{"formula": "NiCp2 adsorbed on amorphous HfO2 with 6.7 OH per nm²", "case": "coverage 0.84 per nm², intact", "xc": "r2SCAN+rVV10", "remark": "one small patch, and a learned potential made the glass", "shortest nonbonded distance from H of the adsorbed species to Hf of the substrate surface [Å]": 3.08, "maximum adsorption-induced Ni–C bond length change [Å]": 0.028}